DFT results

4H-SiC (P63mc), Mg on Si's site next to vanadium (V, which isn't a vacancy) on Si's site, 4H polytype, charge -2, C1 symmetry, local vibrational mode: the highest of 4, mostly of atoms other than the defect's Mg, in a phonon gap; r2SCAN (remark: its lab check passed, but had no case like this); change in harmonic vibrational wavenumber when magnesium-26 replaces magnesium-24 in the defect center: -0.7 cm^-1
zinc-blende InP (F$\bar{4}$3m), N–H complex (N$_\text{P}$–H$_\text{i}$), charge 0, C3v symmetry, local vibrational mode: the highest of 4, mainly a stretch of N-H; r2SCAN; deuterium isotopic shift Δν in the harmonic approximation (D substituted for the defect H): -822.9 cm^-1; harmonic H/D frequency ratio with the defect's H replaced by D: 1.369; change in harmonic vibrational frequency on ¹⁵N labelling of the ¹⁴N atom of the defect: -6.7 cm^-1
zinc-blende SiGe (F$\bar{4}$3m), F–O complex (F$_\text{i}$–O$_\text{i}$), an ordered alloy, charge +1, Cs symmetry, local vibrational mode: the 2nd highest of 5, mainly a stretch of Si-F; r2SCAN; harmonic frequency shift on substituting ³⁰Si for ²⁸Si at a neighboring site 1.61 Å from the defect O atom: -8.0 cm^-1
bixbyite In$_2$O$_3$ (Ia$\bar{3}$), Ti–O complex (Ti$_\text{In}$–O$_\text{i}$), charge -1, C1 symmetry, local vibrational mode: the highest of 4; r2SCAN (remark: its lab check passed, but had no case like this); harmonic ¹⁶O → ¹⁸O isotope shift for the defect O atom: -24.9 cm^-1; Δω$_{harm}$ (¹⁶O → ¹⁸O, one O at 2.44 Å from the defect O): -6.6 cm^-1
cubic Y$_2$O$_3$ (Ia$\bar{3}$), Ge–N complex (Ge$_\text{Y}$–N$_\text{O}$), charge +1, C1 symmetry, local vibrational mode: the 2nd highest of 4, mainly a stretch of Ge-N; r2SCAN (remark: its lab check passed, but had no case like this); change in harmonic vibrational frequency on ¹⁵N labelling of the ¹⁴N atom of the defect: -6.6 cm^-1; Δω$_{harm}$ (¹⁶O → ¹⁸O at an O site 3.03 Å from the defect N): -12.2 cm^-1
wurtzite AlN, Be–C complex (Be$_\text{Al}$–C$_\text{N}$), charge +4, C1 symmetry, local vibrational mode: the 2nd highest of 3, shared by the defect's Be and C; r2SCAN; change in harmonic wavenumber when the defect's carbon-12 atom is replaced by carbon-13: -21.3 cm^-1
MgO (Fm-3m), B on Mg's site next to N on O's site, charge -2, C4v symmetry, local vibrational mode: the only one, mainly a stretch of B-N; r2SCAN (remark: its lab check passed, but had no case like this); change in harmonic vibrational frequency on ¹⁵N labelling of the ¹⁴N atom of the defect: -25.0 cm^-1; Δω$_{harm}$ (¹¹B→¹⁰B at defect B): 33.2 cm^-1
quartz-type GeO$_2$, H–H complex (H$_\text{i}$–H$_\text{i}$), charge 0, C2 symmetry, local vibrational mode: the highest of 5, mainly a stretch of H-H; r2SCAN; isotope shift of the harmonic frequency on replacing both H atoms of the defect with D: -1298.4 cm^-1; harmonic H/D frequency ratio with both H atoms of the defect replaced by D: 1.414
diamond-cubic Ge (Fd$\bar{3}$m), Sn–Li complex (Sn$_\text{Ge}$–Li$_\text{i}$), at the measured lattice, charge +1, C2v symmetry, local vibrational mode: the 2nd highest of 3; r2SCAN; harmonic frequency shift on replacing the defect's ⁷Li with ⁶Li: 24.6 cm^-1
monoclinic ZrO$_2$, Be incorporated on the Zr sublattice (Be$_\text{Zr}$), charge -2, C1 symmetry, local vibrational mode: the 2nd highest of 2; r2SCAN (remark: its lab check passed, but had no case like this; may lie within the host's longitudinal optical band); Δω$_{harm}$ (¹⁶O → ¹⁸O at an O site 1.55 Å from the defect Be): -14.5 cm^-1
zinc-blende GaAs (F$\bar{4}$3m), Li at an interstitial site (Li$_\text{i}$), charge +1, Td symmetry, local vibrational mode: the only one, 3-fold degenerate; r2SCAN; harmonic frequency shift on replacing the defect's ⁷Li with ⁶Li: 26.5 cm^-1
2H-WSe$_2$ (P6$_3$/mmc), N–P complex (N$_\text{Se}$–P$_\text{Se}$), 2H polytype, at the measured lattice, charge 0, C1 symmetry, local vibrational mode: the highest of 7; r2SCAN; change in harmonic vibrational frequency on ¹⁵N labelling of the ¹⁴N atom of the defect: -19.9 cm^-1
monoclinic HfO$_2$, Si–Ti complex (Si$_\text{Hf}$–Ti$_\text{Hf}$), charge -1, C1 symmetry, local vibrational mode: the highest of 3, mainly a stretch of O-Si; r2SCAN (remark: its lab check passed, but had no case like this); harmonic vibrational frequency shift on substituting ³⁰Si for the defect's ²⁸Si: -9.7 cm^-1; Δω$_{harm}$ (¹⁶O → ¹⁸O at an O site 1.64 Å from the defect Si): -13.5 cm^-1
A-La$_2$O$_3$, Si–Sr complex (Si$_\text{La}$–Sr$_\text{La}$), charge 0, C1 but nearly Cs symmetry, local vibrational mode: the 2nd highest of 4; r2SCAN (remark: its lab check passed, but had no case like this); harmonic vibrational frequency shift on substituting ³⁰Si for the defect's ²⁸Si: -13.3 cm^-1
wurtzite GaN (P6$_3$mc), B–Be complex (B$_\text{Ga}$–Be$_\text{Ga}$), charge 0, Cs symmetry, local vibrational mode: the 6th highest of 11, in a phonon gap; r2SCAN (remark: its lab check passed, but had no case like this); harmonic ¹⁴N → ¹⁵N isotope shift for an N atom 1.69 Å from the defect Be atom: -5.1 cm^-1
2H-MoS2 (P63/mmc), Cl on S's site next to N on S's site, 2H polytype, at the measured lattice, charge -1, Cs symmetry, local vibrational mode: the 4th highest of 4, mostly of atoms other than the defect's N, in a phonon gap; r2SCAN (remark: its lab check passed, but had no case like this); change in harmonic vibrational frequency on ¹⁵N labelling of the ¹⁴N atom of the defect: -0.4 cm^-1
zinc-blende CdTe (F$\bar{4}$3m), vacancy–H complex (V$_\text{Cd}$–H$_\text{i}$), charge +1, Cs symmetry, local vibrational mode: the 2nd highest of 3 found about its light atoms, a bend or wag of H across its bond to Te; r2SCAN; deuterium isotopic shift Δν in the harmonic approximation (D substituted for the defect H): -108.7 cm^-1; harmonic H/D frequency ratio with the defect's H replaced by D: 1.399
Cu2O (Pn-3m), interstitial H, charge +1, Cs symmetry, local vibrational mode: the 3rd highest of 6 found about its light atoms, a bend or wag of H across its bond to O; r2SCAN (remark: the structure may be metastable in r2SCAN); Δω$_{harm}$ (¹⁶O → ¹⁸O at an O site 0.98 Å from the defect H): -3.0 cm^-1
c-BN, C–H complex (C$_\text{B}$–H$_\text{i}$), charge 0, C3v symmetry, local vibrational mode: the highest of 2, mainly a stretch of C-H; r2SCAN (remark: rough, as the stretch pulls hard on its neighbours); deuterium isotopic shift Δν in the harmonic approximation (D substituted for the defect H): -751.9 cm^-1; harmonic H/D frequency ratio with the defect's H replaced by D: 1.366; change in harmonic wavenumber when the defect's carbon-12 atom is replaced by carbon-13: -5.2 cm^-1
HfZrO$_4$ (Pc), Al–N complex (Al$_\text{Zr}$–N$_\text{O}$), polar orthorhombic phase, Hf and Zr in alternate (001) planes, charge +3, at a 3-fold site of O, C1 symmetry, local vibrational mode: the 2nd highest of 2, an asymmetric O-N-O stretch; r2SCAN (remark: its lab check passed, but had no case like this); change in harmonic vibrational frequency on ¹⁵N labelling of the ¹⁴N atom of the defect: -18.4 cm^-1
cubic ZnSe, Li–Li complex (Li$_\text{Zn}$–Li$_\text{Zn}$), charge 0, Cs symmetry, local vibrational mode: the 4th highest of 4, mainly a stretch of Se-Li; r2SCAN; harmonic wave-number shift on replacing ⁷Li by ⁶Li at both of the defect's Li: 30.5 cm^-1